When V_O + 2 H near the amorphous SiO2/amorphous InGaZnO4 interface, model 2 (in the amorphous SiO2, 1.7 Å away from interface 1) is calculated with HISS (remark: one site in one model; one charge is only metastable; the passivant doesn't stay bonded at the defect; includes a wider rearrangement of the stack; an unsure charge correction; its depth differs with its charge; the same calculation in HSE06 missed its lab check), the thermodynamic charge-state transition energy (+4/+3) measured from the valence band top of amorphous InGaZnO4 is 5.57 eV. We ran DFT (LDA) on polar orthorhombic ZrO2 with Te substituting for 3.12% of the cations (zero stress, single Zr31TeO64 SQS, homogeneous polarization switching via Pbcm, O ions crossing the cation planes) (remark: the same calculation in r2SCAN+rVV10 missed its lab check; real films switch at far lower fields) and found that its ideal coercive field from the steepest point of the switching energy profile, forward is 15.0 MV/cm and its ideal coercive field from the steepest point of the switching energy profile, backward is 14.8 MV/cm. We ran HSE06 on r2SCAN+rVV10 geometries on polar orthorhombic (Pca21) ZrO2 with Gd on 6.25% of the cation sites and compensating vacancies on 1.56% of the O sites ((001) film at +2% biaxial strain, one quasi-random Zr30Gd2O63 cell, uniform polarization reversal with oxygen crossing the cation planes, through Pbcm) (remark: 4f levels left out) and found that its computed band gap (at the transition state) is 4.4 eV. We ran optB88-vdW//rev-vdW-DF2 on CH3CH2CH2CH3 adsorbed on Ni/Si-terminated NiSi(111) (remark: the same calculation in rev-vdW-DF2 missed its lab check) and found that its chemisorption or physisorption energy (negative if bound) is -0.52 eV and its formation energy referenced to gas-phase CH4 and H2 is 1.44 eV. When CF4 adsorbate on the clean (0001) surface of cobalt (non-dissociative adsorption, θ = 1.19 nm⁻²) is calculated with r2SCAN+rVV10 (remark: this method missed its lab check), the E_slab+ads − E_slab − E_ads,free is -0.22 eV. We ran optB88-vdW//rev-vdW-DF2 on the dissociation step *CH3C → *CH3 + *C on the (111) facet of Mo (remark: the same calculation in rev-vdW-DF2 missed its lab check) and found that its activation barrier relative to the adsorbed reactant is 1.04 eV. We ran rev-vdW-DF2 on the reaction CH3CH2CH3* → CH3CHCH3* + H* on Si-terminated NiSi2(111) (remark: this method missed its lab check) and found that its activation barrier relative to the adsorbed reactant is 1.45 eV and its transition-state energy relative to the gas-phase reactant is 1.16 eV. When rutile TiO2 with 6 Hf for Ti in 8 formula units (one quasi-random cell, stress-free, space group Cm, the ideal rutile cell's axes a ≤ b) is calculated with DFT (LDA) (remark: the same calculation in r2SCAN+rVV10 missed its lab check; the cell is polar, so this may be a frozen ferroelectric's response; undoped rutile TiO2 comes out much too soft), the soft TO mode frequency for E ∥ a is 166 1/cm, the soft-mode frequency along the b axis is 166 1/cm, the frequency of the c-polarised soft phonon is 260 1/cm, the soft-mode fraction of the ionic dielectric constant along a is 0.10, the Δε_soft/ε_ion along b is 0.10 and the relative contribution of the soft mode to the lattice dielectric constant along c is 0.14. When an O atom (neighbours Ga at 1.81 Å (which has 4 O), In at 2.18 Å (5 O), In at 2.18 Å (6 O); 2.78 Å from the defect) at an O vacancy (charge +1; the missing O was bonded to 1 In, 1 Ga and 1 Zn; nearest metals In at 1.9 Å, Zn at 2.0 Å, Ga at 2.7 Å, Zn at 3.4 Å and Ga at 3.5 Å) in non-crystalline In–Ga–Zn oxide with [In]:[Ga]:[Zn] = 1:2:1 is calculated with DFT-r2SCAN (remark: not checked against measurements; a learned potential made the glass; it may ionize in a larger cell; this form is never the stable one in HSE06), the contact hyperfine parameter for O-17 is -49.3 MHz, the principal ¹⁷O hyperfine coupling constant of smallest magnitude is -42.6 MHz, the principal ¹⁷O HFCC (middle in magnitude) is -42.7 MHz and the ¹⁷O hyperfine principal value (largest in magnitude) is -62.6 MHz. When the ScI3* + AlH2* → AlH2I* + ScI2* step on the (111) surface of Al3Sc with mixed Al/Sc termination is calculated with rev-vdW-DF2 (remark: this method puts whole depositions too far uphill), the reaction energy at infinite separation of the adsorbed species is 1.09 eV. When F_O in a-Ga2O3 (net charge +1, twofold-coordinated fluoride, F–Ga distances 1.93 and 1.97 Å) is calculated with DFT-r2SCAN (remark: a learned potential made the glass), the harmonic wavenumber of the highest localised defect vibration (host immobilised) is 443 1/cm and the q_Bader of that F is -0.80 e. When w-GaN:Sc with Sc at 33.3% of cation sites ((0001) film, -2% biaxial strain, one Ga32Sc16N48 SQS, single-domain) is calculated with r2SCAN+rVV10 (remark: this method missed its lab check), the piezoelectric charge constant d33,f of a clamped film, perpendicular to the film plane is 3.85 pm/V. When gaseous SiEtCl3 (name: trichloro(ethyl)silane) is calculated with ωB97M-V without VV10//ωB97X-D3(BJ) (remark: not checked against measurements), the mean static electronic polarisability is 13.3 Å³. When the reaction O-H* + MoF6 → O-MoF5* + HF at a full inhibitor layer of butylphosphonic acid (bound by BuPO3H2 + OH* → PC4H10O3* + H2O; 5.4 per nm²), less one molecule per cell, on amorphous Al2O3 surface with an OH density of 7.2 nm⁻² (cell footprint 1.11 nm²) is calculated with HSE06-D3(BJ)//r2SCAN+rVV10 (remark: not checked against measurements; one patch of a glass that a learned potential made; the reference layer relaxed to a lower form; the slab has a lower form), the apparent activation energy relative to the separated reactants is 0.41 eV, the transition-state energy relative to the adsorbed state is 1.31 eV, the transition-state energy difference between the inhibited and uninhibited surfaces (inhibited − uninhibited, each at its best site) is 1.67 eV, the reaction energy from the separated reactants to the adsorbed products is -0.74 eV and the energy of the separated products relative to the separated reactants is -0.40 eV. We ran ωB97M-V//ωB97X-D3(BJ) on gaseous Mo(EtCp)(CO)2⁻ (anion of: dicarbonyl(ethylcyclopentadienyl)molybdenum) and found that its ground-state multiplicity is 1. When LuPdIn [P-62m] (r2SCAN structure) is calculated with r2SCAN + Boltzmann transport with a constant relaxation time (remark: this method missed its lab check on Hall coefficients for a constant mean free path; the mean Hall coefficient's sign depends on the scattering that is assumed; so anisotropic that a polycrystal's value can lie far from the mean), the weak-field ordinary Hall coefficient at 295 K with the magnetic field along the a axis is 1.49 ×10⁻¹⁰ m³/C, the low-field ordinary RH (295 K, H ∥ c) is 5.93 ×10⁻¹⁰ m³/C and the orientationally averaged weak-field ordinary Hall coefficient at 295 K is 2.97 ×10⁻¹⁰ m³/C. We ran r2SCAN+rVV10 on anatase TiO2:Al (2 Al replacing Ti, 1 O vacancy, 12-formula-unit cell) (space group C2/m, lowest-energy configuration sampled, fully relaxed at zero pressure) (remark: not checked against measurements) and found that its mean Ti–X distance (X = bonded atom) is 1.930 Å, its shortest Ti–X bond (X = any bonded atom) is 1.788 Å, its effective coordination number of Ti is 5.7, its largest deviation of Ti from its ideal lattice site is 0.30 Å, its mean Al–X distance (X = bonded atom) is 1.838 Å and its shortest Al–X bond (X = any bonded atom) is 1.808 Å. We ran ωB97M-V/C-PCM//B3LYP-D4 on the aqueous cleavage of the In-N bond of [In(OH)3-NH2]⁻ (a cluster model of InN in an alkali) by acid hydrolysis with H3O⁺ (3 extra explicit H2O, [etchant] = 1 M, hydrolysis pathway) (remark: this method missed its lab check; includes the metal's uptake of water; the metal may hold too few waters) and found that its G(reactant complex) − G(separated reactants) at 25 °C is -136.3 kJ mol⁻¹, its ΔG‡ (In–N cleavage, 25 °C, vs. separated reactants) is -89.2 kJ mol⁻¹ and its free energy of the product complex with respect to the isolated reactants at 25 °C is -113.0 kJ mol⁻¹. When SiHF2* → SiF2* + H* on the Si/Ti-terminated C54-TiSi2(131) surface (lattice parameters a < b < c) is calculated with r2SCAN+rVV10//rev-vdW-DF2 (remark: not checked against measurements), the reaction energy at infinite separation of the adsorbed species is 0.18 eV. We ran LAK on r2SCAN geometries on an O atom (of a hydroxyl; neighbours In at 2.18 Å (which has 6 O), In at 2.30 Å (6 O), In at 2.42 Å (5 O); H at 0.972 Å; 0.97 Å from the defect) at interstitial H (charge -1; as a hydroxyl; nearest metals In at 2.7 Å, In at 2.8 Å, In at 2.9 Å, In at 3.0 Å and Zn at 3.1 Å) in amorphous In-Ga-Zn oxide (In:Ga:Zn = 3:1:1) (remark: such values missed their lab check; a learned potential made the glass; metals trap two of the electrons, and in HSE06 such forms are almost never as stable as charge +1; includes a lasting rearrangement of the glass) and found that its ¹⁷O quadrupole coupling constant (C_Q) is -7.09 MHz and its EFG asymmetry parameter η is 0.26. When a C interstitial defect in β-Si3N4 (minimum-energy configuration at every charge state) is calculated with DFT-r2SCAN (remark: not checked against measurements), the relaxation volume in charge state 0 is 5.1 Å³. We ran PBE0-D3(BJ)/SMD//B3LYP-D4 on the Si–O bond-breaking reaction in H3PO4-assisted aqueous hydrolysis of a low-k organosilicate, modeled by the Si(OSiH3)(CH3)2-OSiH3 cluster (direct mechanism with no adduct intermediate, 3 additional explicit waters, etchant concentration 1 mol/L) (remark: this method missed its lab check) and found that its G(reactant complex) − G(separated reactants) at 25 °C is 21.5 kJ mol⁻¹, its activation free energy with respect to the isolated reactants at 25 °C (Si–O scission with new Si–O bond formation and 4 H transfers) is 102.5 kJ mol⁻¹ and its free energy of the product complex with respect to the isolated reactants at 25 °C is 34.1 kJ mol⁻¹. When a surface W atom (bonded to 10 W, and to 2 C of the adsorbate; 0.1 Å above the adsorbate-free surface's top heavy atom) beside reacted thiophene (split into C4H4 (on W) and S (on W)) on bare W(110) (coverage 0.88 per nm²) is calculated with r2SCAN on r2SCAN+rVV10 geometries (remark: other products may be lower), the initial-state Bader charge of W (no core hole) is 0.25 e and the q_Bader(W) with the core hole (hole charge included) is -0.33 e. We ran r2SCAN+rVV10 on 5-atom W cluster supported on α-cristobalite SiO2(101) with a single-silanol density of 4.9 nm⁻² (remark: this method missed its lab check; reactions weren't searched for, so a lower one may exist) and found that its relative energy of the surface-bond-cleaving geometry versus the lowest-lying intact geometry is -3.70 eV. We ran r2SCAN+rVV10 on a free-standing (010) slab of monoclinic (P21/c) Hf0.5Zr0.5O2 with 6 cation layers (alternating Hf and Zr planes, 1 O per surface per 27 Å² cell replaced by 2 Cl each) (remark: not checked against measurements) and found that its surface energy (mean of both faces, relative to the crystal and free HCl and H2O at 0 K) is 1.2 J m⁻², its relative energy (references: monoclinic P21/c bulk, free HCl and free H2O, 0 K) is 344.7 meV per cation, its surface reaction energy for HCl on the bare film, per O swapped for 2 Cl with H2O eliminated (negative if downhill) is -0.730 eV, its absolute difference in E_vac between the top and bottom surfaces is 0.40 eV and its ionisation potential shift relative to the clean slab (measured from the bulk valence band maximum, averaged over the two faces) is 0.20 eV. We ran ωB97M-V/SMD//B3LYP-D4 on the second transition state in the aqueous cleavage of the Si-O bond of Si(OH)3-OSi(OH)3 (a cluster model of SiO2) by H2O2 (keeping its O-O bond) (3 further explicit waters, etchant at 1 mol/L, associative path; at this point: H transfer) and found that its Wiberg bond order (WBO) of the silicon–oxygen bond to the leaving group is 0.42, its charge of the central Si in Knizia's intrinsic atomic orbital scheme is 1.87 e and its partial charge on the leaving oxygen from intrinsic atomic orbital analysis is -0.92 e. When the gas-phase reaction AlH(CH3)2 → Al(CH3) + CH4 is calculated with CCSD(T)//PBE0-D3(BJ) (remark: not checked against measurements), the enthalpy of reaction at 298 K is 98.7 kJ mol⁻¹. We ran HSE06 (relaxed in HSE06) on fluorine substituting for oxygen in amorphous indium gallium oxide with In:Ga = 3:1 (O site originally coordinated by Ga (1.95 Å) and three In (2.14, 2.26 and 2.45 Å)) (remark: a learned potential made the glass; not checked against measurements; one site in one model) and found that its reaction energy ΔE for V_O (charge 0) + ½F2 → filled site (charge +1) with EF at the conduction band minimum (negative if favourable) is -4.59 eV and its reaction energy ΔE for V_O (charge +2) + ½F2 → filled site (charge +1) with EF at the conduction band minimum (negative if favourable) is -4.29 eV. When Be incorporated on the Ga sublattice in GaAs (μi = μi(pure element) for every species) is calculated with r2SCAN with HSE06 band edges (remark: not checked against measurements), the formation energy with the Fermi level at midgap is 0.32 eV and the favored charge state for the Fermi level at the gap center is -1 e. We ran LAK on r2SCAN geometries on crystalline silicon (Fd-3m) with 9.2×10²⁰ cm⁻³ of tellurium impurities occupying 1.85% of the lattice sites (periodic neutral impurities, r2SCAN lattice of the undoped host, spin-orbit coupling neglected) (remark: not checked against measurements) and found that its computed Eg (undoped host) is 1.136 eV. We ran HSE06-D3(BJ)//r2SCAN+rVV10 on the reaction O-H* + O-Hf(C5H5)(NMe2)2* → (O)2Hf(C5H5)(NMe2)* + HNMe2 (later ligand exchange; following O-H* + HfCp(NMe2)3 → O-Hf(C5H5)(NMe2)2* + HNMe2; the grafted Hf is bonded to two O and one OH of the surface) on hydroxylated (001) surface of monoclinic ZrO2, bearing 7.5 bridging OH groups per square nanometre (cell cross-section 1.07 nm² parallel to the surface) (remark: not checked against measurements) and found that its energy of reaction to the separated products is 0.85 eV, its reaction energy to the separated products at the best site found is -0.03 eV, its ΔE_rxn (adsorbed products, before desorption) is -0.02 eV and its desorption energy of the gas-phase product is 0.87 eV. When the aqueous cleavage of the B-O bond of B(OH)2-OPO(OH)2 (a cluster model of borophosphosilicate glass) by water (pure water, 3 explicit water molecules added, via the associative pathway) is calculated with DLPNO-CCSD(T)/CBS//B3LYP-D4 plus ωB97M-V/SMD solvation (remark: this method missed its lab check), the Gibbs energy of activation at 25 °C taken as the largest increase from the reactants or any preceding minimum is 22.6 kJ mol⁻¹ and the base-10 logarithm of the per-bond Eyring rate (s⁻¹) in neat water at 25 °C is 8.8.